marcasite-type NiSe2(100), slab thickness = 12.1 Å by DFT-PBEsol => density of electronic states g(E) within roughly 0.2 eV on either side of the Fermi level 0.671 states/eV per atom